Q: What does r2SCAN+rVV10 give for Cd3(TeO3)2Cl2 (space group C2/m)?
A: The electron density of states mass is 1.8 m_e, the effective density of conduction states at 300 K is 5.8e+19 per cm³, the distance to the next conduction band is 0.47 eV, the hole mass is 1.3 m_e, the hole density of states mass is 2.1 m_e and the effective density of valence states at 300 K is 7.4e+19 per cm³.

Task: estimate the r2SCAN+rVV10 result for Ca1 Ra4 S5 (space group R-3m).
Answer: electron density of states mass 1.1 m_e, effective density of conduction states at 300 K 2.9e+19 per cm³, distance to the next conduction band 0.36 eV, hole mass 2.7 m_e, hole density of states mass 3.1 m_e and effective density of valence states at 300 K 1.4e+20 per cm³

Q: What does r2SCAN+U give for Ni1 O3 V1 (space group P-1)?
A: The electron density of states mass is 7.9 m_e, the effective density of conduction states at 300 K is 5.6e+20 per cm³, the distance to the next conduction band of its spin is 0.11 eV, the hole mass is 9.5 m_e, the hole density of states mass is 11 m_e and the effective density of valence states at 300 K is 9.7e+20 per cm³.

Q: What does r²SCAN give for Eu2 H6 Mn1 (space group Fm-3m)?
A: The electron density of states mass is 9.3 m_e, the effective density of conduction states at 300 K is 7.2e+20 per cm³, the distance to the next conduction band of its spin is 0.69 eV, the hole mass is 31 m_e, the hole density of states mass is 42 m_e and the effective density of valence states at 300 K is 6.8e+21 per cm³.

Q: What does r²SCAN give for AgPbSbS3 (space group P21/c)?
A: The electron density of states mass is 0.81 m_e, the effective density of conduction states at 300 K is 1.8e+19 per cm³, the distance to the next conduction band is 0.17 eV, the hole mass is 1.4 m_e, the hole density of states mass is 2.7 m_e and the effective density of valence states at 300 K is 1.1e+20 per cm³.

Task: estimate the r²SCAN result for N2H9InP2O8 (space group Fdd2).
Answer: electron density of states mass 0.46 m_e, effective density of conduction states at 300 K 7.9e+18 per cm³, distance to the next conduction band 1.34 eV, hole mass 11 m_e, hole density of states mass 16 m_e and effective density of valence states at 300 K 1.6e+21 per cm³

Q: What does r2SCAN+rVV10 give for CuPO4 (space group Cc)?
A: The electron density of states mass is 6.7 m_e, the effective density of conduction states at 300 K is 4.4e+20 per cm³, the distance to the next conduction band is 0.19 eV, the hole mass is 3.3 m_e, the hole density of states mass is 4.7 m_e and the effective density of valence states at 300 K is 2.6e+20 per cm³.

Task: estimate the r2SCAN+U result for Br6 Ga1 Tl1 U1 (space group P-31c).
Answer: electron density of states mass 12 m_e, effective density of conduction states at 300 K 1e+21 per cm³, distance to the next conduction band of its spin 0.00 eV, distance to the conduction bottom of the other spin 1.00 eV, hole mass 1.1 m_e and hole density of states mass 0.65 m_e

Q: What does r2SCAN+rVV10 give for Br8 Cd1 Cs3 Na3 (space group R-3m)?
A: The electron density of states mass is 0.47 m_e, the effective density of conduction states at 300 K is 8.1e+18 per cm³, the distance to the next conduction band is 1.11 eV, the hole mass is 5.0 m_e, the hole density of states mass is 9.4 m_e and the effective density of valence states at 300 K is 7.2e+20 per cm³.

Task: estimate the r²SCAN result for As1 Cs1 O4 Pb1 (space group P21/m).
Answer: electron density of states mass 1.6 m_e, effective density of conduction states at 300 K 5.2e+19 per cm³, distance to the next conduction band 0.00 eV, hole mass 3.5 m_e, hole density of states mass 5.6 m_e and effective density of valence states at 300 K 3.3e+20 per cm³

Task: estimate the r2SCAN+rVV10 result for Al1 Ga1 In1 Sb3 (space group Imm2).
Answer: electron density of states mass 0.060 m_e, effective density of conduction states at 300 K 3.7e+17 per cm³, distance to the next conduction band 0.62 eV, hole mass 0.30 m_e, hole density of states mass 0.62 m_e and effective density of valence states at 300 K 1.2e+19 per cm³

Q: What does r²SCAN give for Lu2MoO6 (space group I41/acd)?
A: The electron density of states mass is 5.6 m_e, the effective density of conduction states at 300 K is 3.3e+20 per cm³, the distance to the next conduction band is 0.00 eV, the hole mass is 1.9 m_e, the hole density of states mass is 10 m_e and the effective density of valence states at 300 K is 8.2e+20 per cm³.

Q: What does r2SCAN+rVV10 give for Ag1 Au1 Cs4 P2 (space group C2/m)?
A: The electron density of states mass is 0.62 m_e, the effective density of conduction states at 300 K is 1.2e+19 per cm³, the distance to the next conduction band is 0.50 eV, the hole mass is 1.3 m_e, the hole density of states mass is 1.3 m_e and the effective density of valence states at 300 K is 3.8e+19 per cm³.

Q: What does r2SCAN+rVV10 give for Ac1 Cs3 Se6 U2 (space group C2/m)?
A: The electron density of states mass is 0.59 m_e, the effective density of conduction states at 300 K is 1.2e+19 per cm³, the distance to the next conduction band of its spin is 0.37 eV, the distance to the conduction bottom of the other spin is 0.24 eV, the hole mass is 7.6 m_e and the hole density of states mass is 6.9 m_e.

Task: estimate the r2SCAN+rVV10 result for Br6 Cs2 In1 Tl1 (space group Fm-3m).
Answer: electron density of states mass 0.78 m_e, effective density of conduction states at 300 K 1.7e+19 per cm³, distance to the next conduction band 3.17 eV, hole mass 0.60 m_e, hole density of states mass 2.1 m_e and effective density of valence states at 300 K 7.6e+19 per cm³

Task: estimate the r²SCAN result for Na2ZnSe2 (space group Ibam).
Answer: electron density of states mass 0.22 m_e, effective density of conduction states at 300 K 2.5e+18 per cm³, distance to the next conduction band 1.23 eV, hole mass 1.4 m_e, hole density of states mass 2.3 m_e and effective density of valence states at 300 K 9e+19 per cm³

Task: estimate the r²SCAN result for Li2 Np1 O6 Pd1 (space group R3).
Answer: electron density of states mass 2.7 m_e, effective density of conduction states at 300 K 1.1e+20 per cm³, distance to the next conduction band of its spin 0.43 eV, distance to the conduction bottom of the other spin 0.29 eV, hole density of states mass 19 m_e and effective density of valence states at 300 K 2.1e+21 per cm³

Task: estimate the r2SCAN+U result for Co1 La2 Ni1 O6 (space group P21/c).
Answer: electron density of states mass 1.0 m_e, effective density of conduction states at 300 K 2.6e+19 per cm³, distance to the next conduction band of its spin 0.00 eV, distance to the conduction bottom of the other spin 0.99 eV, hole mass 0.70 m_e and hole density of states mass 1.1 m_e

Task: estimate the r²SCAN result for K1 O4 Rh1 Sn1 (space group Imma).
Answer: electron density of states mass 0.95 m_e, effective density of conduction states at 300 K 2.3e+19 per cm³, distance to the next conduction band 0.37 eV, hole mass 6.3 m_e, hole density of states mass 19 m_e and effective density of valence states at 300 K 2e+21 per cm³

Q: What does r²SCAN give for O8 Sr3 Ta2 (space group C2/c)?
A: The electron density of states mass is 4.4 m_e, the effective density of conduction states at 300 K is 2.3e+20 per cm³, the distance to the next conduction band is 0.05 eV, the hole mass is 8.5 m_e, the hole density of states mass is 12 m_e and the effective density of valence states at 300 K is 1e+21 per cm³.

Task: estimate the r2SCAN+U result for C1 K3 Mn1 O7 P1 (space group P21/m).
Answer: electron density of states mass 0.56 m_e, effective density of conduction states at 300 K 1e+19 per cm³, distance to the next conduction band of its spin 1.00 eV, hole density of states mass 24 m_e, effective density of valence states at 300 K 3e+21 per cm³ and distance to the next valence band of its spin 0.01 eV

Task: estimate the r2SCAN+rVV10 result for Ba2 Bi1 O1 Sb1 Sr2 (space group I4mm).
Answer: electron density of states mass 0.27 m_e, effective density of conduction states at 300 K 3.6e+18 per cm³, distance to the next conduction band 0.99 eV, hole mass 0.30 m_e, hole density of states mass 0.86 m_e and effective density of valence states at 300 K 2e+19 per cm³

Q: What does r²SCAN give for Br1 Ca2 Cl1 H2 O2 (space group P3m1)?
A: The electron density of states mass is 0.41 m_e, the effective density of conduction states at 300 K is 6.6e+18 per cm³, the distance to the next conduction band is 0.82 eV, the hole mass is 2.1 m_e, the hole density of states mass is 5.0 m_e and the effective density of valence states at 300 K is 2.8e+20 per cm³.

Task: estimate the r2SCAN+rVV10 result for C5H9N3O (space group P21/c).
Answer: electron density of states mass 9.3 m_e, effective density of conduction states at 300 K 7.1e+20 per cm³, distance to the next conduction band 0.00 eV, hole mass 17 m_e, hole density of states mass 13 m_e and effective density of valence states at 300 K 1.1e+21 per cm³

Q: What does r²SCAN give for Li2 O11 P2 V2 (space group P21212)?
A: The electron density of states mass is 6.6 m_e, the effective density of conduction states at 300 K is 4.2e+20 per cm³, the distance to the next conduction band is 0.00 eV, the hole mass is 14 m_e, the hole density of states mass is 16 m_e and the effective density of valence states at 300 K is 1.5e+21 per cm³.

Task: estimate the r2SCAN+U result for Ac1 Co1 Ir1 O6 (space group P312).
Answer: electron density of states mass 3.9 m_e, effective density of conduction states at 300 K 2e+20 per cm³, distance to the next conduction band of its spin 0.43 eV, hole mass 7.4 m_e, hole density of states mass 9.9 m_e and effective density of valence states at 300 K 7.8e+20 per cm³

Task: estimate the r2SCAN+rVV10 result for Cl3 Fr2 K5 O2 (space group I4/mmm).
Answer: electron density of states mass 0.41 m_e, effective density of conduction states at 300 K 6.7e+18 per cm³, distance to the next conduction band 0.72 eV, hole mass 2.1 m_e, hole density of states mass 5.3 m_e and effective density of valence states at 300 K 3.1e+20 per cm³

Task: estimate the r²SCAN result for Mg2 N1 Na2 O9 P3 (space group P213).
Answer: electron density of states mass 0.50 m_e, effective density of conduction states at 300 K 8.7e+18 per cm³, distance to the next conduction band 1.69 eV, hole mass 20 m_e, hole density of states mass 19 m_e and effective density of valence states at 300 K 2.2e+21 per cm³

Task: estimate the r2SCAN+U result for Co1 Mn1 O4 (space group P-1).
Answer: electron density of states mass 0.50 m_e, effective density of conduction states at 300 K 8.8e+18 per cm³, distance to the next conduction band of its spin 0.30 eV, hole mass 2.6 m_e, hole density of states mass 3.1 m_e and effective density of valence states at 300 K 1.4e+20 per cm³

Q: What does r2SCAN+rVV10 give for Bi2 K3 Rb3 (space group P3m1)?
A: The electron density of states mass is 0.10 m_e, the effective density of conduction states at 300 K is 8.4e+17 per cm³, the distance to the next conduction band is 1.90 eV, the hole mass is 3.4 m_e, the hole density of states mass is 8.8 m_e and the effective density of valence states at 300 K is 6.6e+20 per cm³.

Q: What does r2SCAN+U give for NiFe5O8 (space group C2/m)?
A: The electron density of states mass is 2.1 m_e, the effective density of conduction states at 300 K is 7.7e+19 per cm³, the distance to the next conduction band of its spin is 0.18 eV, the distance to the conduction bottom of the other spin is 0.70 eV, the hole mass is 3.1 m_e and the hole density of states mass is 1.9 m_e.

Q: What does r2SCAN+rVV10 give for CsAuCl2 (space group R-3m)?
A: The electron density of states mass is 0.86 m_e, the effective density of conduction states at 300 K is 2e+19 per cm³, the distance to the next conduction band is 2.65 eV, the hole mass is 3.2 m_e, the hole density of states mass is 6.5 m_e and the effective density of valence states at 300 K is 4.2e+20 per cm³.